TiSnS2Se2, sheet, -1% biaxial strain in its plane / SevenNet-l3i5 (machine-learned potential) / energy relative to the unstrained cell: 1.745 meV/atom / mean in-plane stress, positive in tension: -0.735 N/m
Mo2 Si6 W1 (No. 21), +1% biaxial strain in the (010) plane / DFT (PBEsol) / energy relative to the unstrained cell: 4.153 meV/atom / mean in-plane stress, positive in tension: 5.058 GPa
tetragonal GeO2, +2% uniaxial strain along [100], other dimensions held / PBEsol+D3(BJ) / energy relative to the unstrained cell: 3.533 meV/atom / uniaxial stress, positive in tension: 5.969 GPa
ordered Ga0.6Al0.4As0.4Sb0.6 (No. 44), +1.8% shear strain between [001] and [010] / DFT (PBEsol) / energy relative to the unstrained cell: 1.127 meV/atom / shear stress: 0.763 GPa
Ti3SnSe8, sheet, +2% biaxial strain in its plane / GFN1-xTB (tight binding) / energy relative to the unstrained cell: 4.073 meV/atom / mean in-plane stress, positive in tension: 0.904 N/m
Ba1 O6 Sn1 Sr1 Ti1 (No. 47), +2.4% biaxial strain in the (100) plane, other dimensions held / rigid-ion Morse (force field) / energy relative to the unstrained cell: 16.08 meV/atom / mean in-plane stress, positive in tension: 7.677 GPa
Al1 In5 P1 Sb5 (No. 8), +2% uniaxial strain along [100], other dimensions held / DFT-LDA / energy relative to the unstrained cell: 2.849 meV/atom / uniaxial stress, positive in tension: 1.470 GPa
pre-perovskite PbTiO3 (No. 87), -1.5% biaxial strain in the (001) plane / PET-OMat-S (machine-learned potential) / energy relative to the unstrained cell: 1.692 meV/atom / mean in-plane stress, positive in tension: -1.265 GPa
Al3SbAs2 (P3m1), -4.5% biaxial strain in the (0001) plane, other dimensions held / DFT (PBE) / energy relative to the unstrained cell: 53.37 meV/atom / mean in-plane stress, positive in tension: -8.086 GPa
ordered Sn0.5Ge0.5 (No. 156), -2.4% uniaxial strain along [0001] / DFT (PBEsol) (remark: doubtful) / energy relative to the unstrained cell: 4.896 meV/atom
O8 Ru3 Ti1 (No. 10), -1% biaxial strain in the (001) plane / SevenNet-l3i5 (machine-learned potential) / energy relative to the unstrained cell: 1.438 meV/atom / mean in-plane stress, positive in tension: -2.073 GPa
Ge1 Si5 W3 (No. 8), +3% shear strain between [001] and [010] / DFT (PBE) / energy relative to the unstrained cell: 7.733 meV/atom / shear stress: 5.860 GPa
CaCdMo2O8 (I-4), +0.5% biaxial strain in the (100) plane / SevenNet-l3i5 (machine-learned potential) / energy relative to the unstrained cell: 0.243 meV/atom / mean in-plane stress, positive in tension: 0.579 GPa
WS3 (Pm-3m), +2.4% biaxial strain in the (111) plane, other dimensions held / optB88-vdW / energy relative to the unstrained cell: 17.37 meV/atom / mean in-plane stress, positive in tension: 4.445 GPa
BaSrO2 (R-3m), +0.75% shear strain between [0001] and [11-20] / PET-MAD-S 1.6 (machine-learned potential) / energy relative to the unstrained cell: 0.194 meV/atom / shear stress: 0.409 GPa
ordered In0.5Ga0.5Se0.75Te0.25 (No. 156), +2.25% shear strain between [1-100] and [0001] / SevenNet-0+D3(BJ) (machine-learned potential) / energy relative to the unstrained cell: 0.281 meV/atom / shear stress: 0.141 GPa
ordered Sc0.5Ga0.5N (No. 166), +1.5% uniaxial strain along [0001] / MACE-MPA-0 (machine-learned potential) / energy relative to the unstrained cell: 2.522 meV/atom / uniaxial stress, positive in tension: 5.085 GPa
ilmenite-type ZnTiO3, +1.6% uniaxial strain along [11-20] / DFT (PBE) / energy relative to the unstrained cell: 1.473 meV/atom / uniaxial stress, positive in tension: 2.983 GPa
Ba1 Cu1 F4 (No. 36), +3% biaxial strain in the (001) plane, other dimensions held / MACE-MPA-0+D3(BJ) (machine-learned potential) / energy relative to the unstrained cell: 8.065 meV/atom / mean in-plane stress, positive in tension: 2.711 GPa
ordered Nb0.75Ta0.25O2 (No. 21), -2% biaxial strain in the (100) plane / DFT (PBEsol) / energy relative to the unstrained cell: 8.198 meV/atom / mean in-plane stress, positive in tension: -5.394 GPa
ordered GeSe0.375Te0.625 (No. 8), +3% biaxial strain in the (001) plane, other dimensions held / r2SCAN meta-GGA / energy relative to the unstrained cell: 9.794 meV/atom / mean in-plane stress, positive in tension: 1.970 GPa
rhombohedral Al4C3, +3% biaxial strain in the (11-20) plane / MACE-MPA-0+D3(BJ) (machine-learned potential) / energy relative to the unstrained cell: 19.54 meV/atom / mean in-plane stress, positive in tension: 8.849 GPa
ordered Mg0.375Zn0.625O (No. 44), +0.75% biaxial strain in the (010) plane / rigid-ion Morse (force field) / energy relative to the unstrained cell: 0.893 meV/atom / mean in-plane stress, positive in tension: 1.538 GPa
Bi1 Cu2 Sb1 (No. 187), -3% biaxial strain in the (0001) plane / PET-OMAD-S (machine-learned potential) / energy relative to the unstrained cell: 14.85 meV/atom / mean in-plane stress, positive in tension: -4.073 GPa